[HSE06] w-aluminum nitride, Os(Al), total magnetic moment 1 μB for q = +2 and 0 μB for q = +1 (remark: the carrier changes its orbital on the way; such barriers missed their lab check, and real ones can be far lower): Marcus-theory energy barrier to hole capture, initial charge +1 = 0.18 eV
[DD-r²SCAN] hexagonal gallium(III) nitride, (V(Ga)–F(i)) defect complex, total magnetic moment 0 μB for q = -2 and 1 μB for q = -3 (remark: a lower electronic state was found; one charge is never the lowest (negative U); one vibration describes it poorly; from an extrapolated curve; such barriers missed their lab check, and real ones can be far lower): Marcus barrier for conduction-band electron capture by the -2 charge state = 0.49 eV
[DD-r²SCAN] hexagonal lanthana, C(La), total magnetic moment 1 μB for q = +2 and 0 μB for q = +1 (remark: the same atoms are lower as another defect; from an extrapolated curve; such barriers missed their lab check, and real ones can be far lower): Marcus barrier for conduction-band electron capture by the +2 charge state = 2.46 eV
[r2SCAN] MgO (magnesia) (Fm-3m, cubic), Ag(Mg), total magnetic moment 1 μB for q = +2 and 2 μB for q = +1 (remark: one charge would lose its carrier to a band; from an extrapolated curve; such barriers missed their lab check, and real ones can be far lower): Marcus-theory energy barrier to hole capture, initial charge +1 = 0.33 eV
[HISS] α-Al2O3 (R-3c), Si on Al's site next to interstitial H, net spin 0 μB at charge +2 and 1 μB at charge +1 (remark: it has rearranged away from the named sites; one charge is never the lowest (negative U); the pair isn't bound at some charges; other motions may carry the capture; one vibration describes it poorly; from an extrapolated curve; such barriers missed their lab check, and real ones can be far lower): Marcus-theory energy barrier to hole capture, initial charge +1 = 0.19 eV
[r2SCAN] monoclinic gallium(III) oxide, (Zr(Ga)–V(O)) defect complex, Ga site with 6 O neighbours at a mean 2.00 Å and O site with 3 Ga neighbours at a mean 1.87 Å, magnetic moment 0 μ_B at q = +1 and 1 μ_B at q = 0 (remark: the pair isn't bound at some charges; one charge would lose its carrier to a band; the host also self-traps holes; from an extrapolated curve; such barriers missed their lab check, and real ones can be far lower): Marcus-theory energy barrier to hole capture, initial charge 0 = 0.74 eV
[HISS] monoclinic HfO2 (P21/c), Ti on Hf's site next to interstitial N, net spin 0 μB at charge -1 and 1 μB at charge -2, in a metastable form at charge -2 (remark: one charge is never the lowest (negative U); one vibration describes it poorly; the host also self-traps holes; such barriers missed their lab check, and real ones can be far lower): Marcus-theory energy barrier to hole capture, initial charge -2 = 2.33 eV
[HISS] diamond-cubic germanium, Pd(Ge), total magnetic moment 0 μB for q = 0 and 1 μB for q = -1 (remark: the spin is unsure; the carrier changes its orbital on the way; such barriers missed their lab check, and real ones can be far lower): Marcus barrier for conduction-band electron capture by the 0 charge state = 0.21 eV
[HISS] hexagonal germania, Mg(Ge), M_tot = 0 μ_B at q = 0, M_tot = 1 μ_B at q = -1, metastable state at q = -1 (remark: it has rearranged away from the named sites; one vibration describes it poorly; from an extrapolated curve; such barriers missed their lab check, and real ones can be far lower): Marcus barrier for conduction-band electron capture by the 0 charge state = 0.36 eV, Marcus-theory energy barrier to hole capture, initial charge -1 = 1.33 eV
[HSE06] diamond cubic silicon (Fd-3m, cubic), (Ge(Si)–Cu(i)) defect complex, total magnetic moment 0 μB for q = +1 and 1 μB for q = 0 (remark: depends on the cell's size; such barriers missed their lab check, and real ones can be far lower): Marcus barrier for conduction-band electron capture by the +1 charge state = 0.21 eV
[DD-r²SCAN] beta-Si3N4 (P63/m), C on Si's site next to a vacancy of N, on the N site with 3 Si neighbours at a mean 1.73 Å, net spin 0 μB at charge +3 and 1 μB at charge +2 (remark: one charge is never the lowest (negative U); the carrier changes its orbital on the way; such barriers missed their lab check, and real ones can be far lower): Marcus barrier for conduction-band electron capture by the +3 charge state = 1.31 eV, classical hole capture barrier at charge +2 from the configuration coordinate diagram = 0.01 eV, Marcus-theory energy barrier to hole capture, initial charge +2 = 0.01 eV
[HSE06] 4H-silicon carbide (P6_3mc, hexagonal), (Sc(Si)–V(C)) defect complex, at the h site of C and the k site of Si, spin moment 0 μB in charge state +1 and 1 μB in charge state 0 (remark: such barriers missed their lab check, and real ones can be far lower): Marcus barrier for conduction-band electron capture by the +1 charge state = 0.65 eV, classical hole capture barrier at charge 0 from the configuration coordinate diagram = 0.59 eV, Marcus-theory energy barrier to hole capture, initial charge 0 = 0.57 eV
[r2SCAN] rhombohedral LAO, V(Al), total magnetic moment 1 μB for q = 0 and 0 μB for q = -1 (remark: the same atoms are lower as another defect; one charge is never the lowest (negative U); the spin is unsure; from an extrapolated curve; such barriers missed their lab check, and real ones can be far lower): Marcus barrier for conduction-band electron capture by the 0 charge state = 1.70 eV, classical hole capture barrier at charge -1 from the configuration coordinate diagram = 0.07 eV, Marcus-theory energy barrier to hole capture, initial charge -1 = 0.10 eV
[HISS] ordered Hf0.5Zr0.5O2 (Pc, monoclinic), N(i), M_tot = 0 μ_B at q = +3, M_tot = 1 μ_B at q = +2, metastable state at q = +3 (remark: other motions may carry the capture; such barriers missed their lab check, and real ones can be far lower): Marcus barrier for conduction-band electron capture by the +3 charge state = 1.87 eV
[DD-r²SCAN] zinc-blende ZnS, Cr(Zn), total magnetic moment 3 μB for q = +1 and 4 μB for q = 0 (remark: such barriers missed their lab check, and real ones can be far lower): Marcus-theory energy barrier to hole capture, initial charge 0 = 0.18 eV
[HSE06] cubic diamond (carbon), C(i), M_tot = 1 μ_B at q = -1, M_tot = 0 μ_B at q = -2, metastable state at q = -2 (remark: one charge would lose its carrier to a band; such barriers missed their lab check, and real ones can be far lower): Marcus barrier for conduction-band electron capture by the -1 charge state = 0.10 eV
[r2SCAN] monoclinic ZrO2 (P21/c), Mn on Zr's site, net spin 4 μB at charge -1 and 5 μB at charge -2 (remark: the host also self-traps holes; such barriers missed their lab check, and real ones can be far lower): Marcus-theory energy barrier to hole capture, initial charge -2 = 0.23 eV
[HSE06] zinc-blende SiGe (F-43m), vacancy of Si next to interstitial O, an ordered alloy, net spin 0 μB at charge 0 and 1 μB at charge -1 (remark: the same atoms are lower as another defect; such barriers missed their lab check, and real ones can be far lower): Marcus barrier for conduction-band electron capture by the 0 charge state = 0.39 eV, Marcus-theory energy barrier to hole capture, initial charge -1 = 0.29 eV
[DD-r²SCAN] anatase (titania), Ni(Ti), total magnetic moment 0 μB for q = 0 and 1 μB for q = -1 (remark: the same atoms are lower as another defect; such barriers missed their lab check, and real ones can be far lower): Marcus barrier for conduction-band electron capture by the 0 charge state = 0.84 eV
[DD-r²SCAN] cubic gallium(III) phosphide, Hf(Ga), total magnetic moment 0 μB for q = +1 and 1 μB for q = 0 (remark: such barriers missed their lab check, and real ones can be far lower): Marcus barrier for conduction-band electron capture by the +1 charge state = 1.35 eV
[HSE06] wurtzite beryllia, H(i), M_tot = 0 μ_B at q = +1, M_tot = 1 μ_B at q = 0, metastable state at q = +1 (remark: one charge is never the lowest (negative U); other motions may carry the capture; one vibration describes it poorly; from an extrapolated curve; such barriers missed their lab check, and real ones can be far lower): Marcus-theory energy barrier to hole capture, initial charge 0 = 0.19 eV
[DD-r²SCAN] InGaZnO4 (IGZO) (P2/m, monoclinic), (Zn(Ga)–V(Ga)) defect complex, cation-ordered structure, total magnetic moment 0 μB for q = -2 and 1 μB for q = -3, metastable configuration at q = -2 (remark: one charge is never the lowest (negative U); may be a broken-symmetry spin state; the pair isn't bound at some charges; the carrier changes its orbital on the way; such barriers missed their lab check, and real ones can be far lower): Marcus-theory energy barrier to hole capture, initial charge -3 = 0.20 eV
[HSE06] α-quartz silicon dioxide (P3_221, trigonal), (Zr(Si)–O(i)) defect complex, M_tot = 1 μ_B at q = -1, M_tot = 0 μ_B at q = -2, metastable state at q = -2 (remark: other motions may carry the capture; the carrier changes its orbital on the way; one vibration describes it poorly; such barriers missed their lab check, and real ones can be far lower): Marcus-theory energy barrier to hole capture, initial charge -2 = 0.52 eV
[HISS] cubic zinc telluride, V(Te), total magnetic moment 1 μB for q = +1 and 0 μB for q = 0 (remark: one charge is never the lowest (negative U); one vibration describes it poorly; other motions may carry the capture; from an extrapolated curve; such barriers missed their lab check, and real ones can be far lower): Marcus barrier for conduction-band electron capture by the +1 charge state = 0.08 eV